* MgTi2Co2Ir2Al (space group P-4m2): DFT-r2SCAN slope of ln(magnetic moment) vs. ln(volume) 1.95, bulk modulus (K) 184 GPa
* tetragonal ScZrCoZn (space group P4mm, no. 99): DFT-r2SCAN slope of ln(magnetic moment) vs. ln(volume) 1.06, bulk modulus (K) 103 GPa
* cubic HfTiFe₄ (space group F4̄3m, no. 216): DFT-r2SCAN slope of ln(magnetic moment) vs. ln(volume) 1.11, bulk modulus (K) 150 GPa
* orthorhombic ScZr₂Au₃ (space group Cmmm, no. 65): DFT-r2SCAN slope of ln(magnetic moment) vs. ln(volume) 0.80, bulk modulus (K) 130 GPa
* Zr5Fe4Cu (space group P4/mmm): DFT-r2SCAN slope of ln(magnetic moment) vs. ln(volume) 2.93, bulk modulus (K) 106 GPa
* CrPd5P (space group P4/mmm): DFT-r2SCAN slope of ln(magnetic moment) vs. ln(volume) 0.47, bulk modulus (K) 170 GPa
* trigonal NbMo₂Te₂Se₄ (space group P3m1, no. 156): r2SCAN+rVV10 slope of ln(magnetic moment) vs. ln(volume) -0.02, bulk modulus (K) 33.0 GPa
* tetragonal WCoRu₂ (space group P4/mmm, no. 123): DFT-r2SCAN slope of ln(magnetic moment) vs. ln(volume) 12.5, bulk modulus (K) 263 GPa
* cubic V₃AuN (space group Pm3̄m, no. 221): DFT-r2SCAN slope of ln(magnetic moment) vs. ln(volume) 2.35, bulk modulus (K) 190 GPa
* Cr3FeIr12 (space group P4/mmm): DFT-r2SCAN slope of ln(magnetic moment) vs. ln(volume) 1.93, bulk modulus (K) 308 GPa
* Co2NiGaN (space group P4/mmm): DFT-r2SCAN slope of ln(magnetic moment) vs. ln(volume) 1.29, bulk modulus (K) 218 GPa
* hexagonal Hf₆FeSi₂ (space group P6̄2m, no. 189): DFT-r2SCAN slope of ln(magnetic moment) vs. ln(volume) 4.90, bulk modulus (K) 118 GPa
* monoclinic Fe₂O(PO₄) (space group C2/c, no. 15): r2SCAN+U slope of ln(magnetic moment) vs. ln(volume) 0.06, bulk modulus (K) 163 GPa
* tetragonal Sr₅Ge₂Sb (space group I4/mcm, no. 140): DFT-r2SCAN slope of ln(magnetic moment) vs. ln(volume) -0.07, bulk modulus (K) 34.2 GPa
* orthorhombic GdFe₆Ga₆ (space group Immm, no. 71): DFT-r2SCAN slope of ln(magnetic moment) vs. ln(volume) 0.80, bulk modulus (K) 121 GPa
* tetragonal Ni₆AlSi (space group P4/mmm, no. 123): DFT-r2SCAN slope of ln(magnetic moment) vs. ln(volume) 1.23, bulk modulus (K) 220 GPa
* MnCo2Pt8 (space group C2/m): DFT-r2SCAN slope of ln(magnetic moment) vs. ln(volume) 0.38, bulk modulus (K) 224 GPa
* tetragonal YFe₂Co₂ (space group I4/mmm, no. 139): DFT-r2SCAN slope of ln(magnetic moment) vs. ln(volume) 0.56, bulk modulus (K) 129 GPa
* FeNi6Ge (space group P4/mmm): DFT-r2SCAN slope of ln(magnetic moment) vs. ln(volume) 0.61, bulk modulus (K) 210 GPa
* tetragonal MnNi₁₅Al₄ (space group P4/mmm, no. 123): DFT-r2SCAN slope of ln(magnetic moment) vs. ln(volume) 0.89, bulk modulus (K) 198 GPa
* tetragonal MgTaCo₂ (space group P4/mmm, no. 123): DFT-r2SCAN slope of ln(magnetic moment) vs. ln(volume) 1.43, bulk modulus (K) 111 GPa
* tetragonal Ti₂CrGa (space group P4/mmm, no. 123): DFT-r2SCAN slope of ln(magnetic moment) vs. ln(volume) 3.80, bulk modulus (K) 139 GPa
* cubic Cu₃Ir₄O₁₂ (space group Im3̄, no. 204): DFT-r2SCAN slope of ln(magnetic moment) vs. ln(volume) 7.35, bulk modulus (K) 231 GPa
* orthorhombic SrNi₂Fe(PO₄)₃ (space group Imma, no. 74): r2SCAN+U slope of ln(magnetic moment) vs. ln(volume) 0.04, bulk modulus (K) 121 GPa